With hybrid DFT (HSE06), we obtain for InGa₅NPBi₄ (Pmm2, #25) a calculated band gap of 0.00 eV.